Simulation summary

Calculations on Gd2Ge2O7 in P41212 (temp. 600 K) with DFT-r2SCAN yield a median free path (heat carriers) of 13 nm, a median speed (heat carriers) of 2.3 km/s and a median lifetime (heat carriers) of 5.3 ps.

With r²SCAN+rVV10, we obtain for Ba6IrP2Br3 in C2/m (at 300 K) a median free path (heat carriers) of 19 nm, a median speed (heat carriers) of 1.4 km/s and a median lifetime (heat carriers) of 13 ps.

Calculations on CrSnAsO6 in P42nm (temp. 600 K) with r²SCAN+U yield a median free path (heat carriers) of 42 nm, a median speed (heat carriers) of 4.2 km/s and a median lifetime (heat carriers) of 8.6 ps.

With DFT-r2SCAN, we obtain for Sm2SiO4Te in Pbcm (at 300 K) a median free path (heat carriers) of 15 nm, a median speed (heat carriers) of 2.0 km/s and a median lifetime (heat carriers) of 7.4 ps.

With DFT-r2SCAN, we obtain for neodymium chromium sulfide (NdCrS3) in Pnma (temp. 600 K) a median free path (heat carriers) of 17 nm, a median speed (heat carriers) of 2.8 km/s and a median lifetime (heat carriers) of 4.9 ps.

With DFT-r2SCAN, we obtain for Sr2ZnCoO2Se2 in P3m1 (temp. 600 K) a median free path (heat carriers) of 9.6 nm, a median speed (heat carriers) of 2.1 km/s and a median lifetime (heat carriers) of 4.4 ps.

With DFT-r2SCAN, we obtain for HoAsS in Pnma (temp. 600 K) a median free path (heat carriers) of 11 nm, a median speed (heat carriers) of 2.2 km/s and a median lifetime (heat carriers) of 5.2 ps.

With DFT-r2SCAN, we obtain for sodium zinc sulfide (Na2ZnS2) in Ibam (temp. 300 K) a median free path (heat carriers) of 13 nm, a median speed (heat carriers) of 2.2 km/s and a median lifetime (heat carriers) of 5.2 ps.

With DFT-r2SCAN, we obtain for Sr2Cu(PO4)2 in C2/m (temp. 300 K) a median free path (heat carriers) of 15 nm, a median speed (heat carriers) of 2.8 km/s and a median lifetime (heat carriers) of 4.9 ps.

Calculations on PtP2S6 in C2 (at 600 K) with r²SCAN+rVV10 yield a median free path (heat carriers) of 59 nm, a median speed (heat carriers) of 3.1 km/s and a median lifetime (heat carriers) of 18 ps.

With DFT-r2SCAN, we obtain for half-Heusler HfPdSn (temp. 600 K) a median free path (heat carriers) of 28 nm, a median speed (heat carriers) of 2.3 km/s and a median lifetime (heat carriers) of 8.8 ps.

With DFT-r2SCAN, we obtain for CaAl2As2O7 in R32 (temp. 300 K) a median free path (heat carriers) of 23 nm, a median speed (heat carriers) of 3.1 km/s and a median lifetime (heat carriers) of 7.1 ps.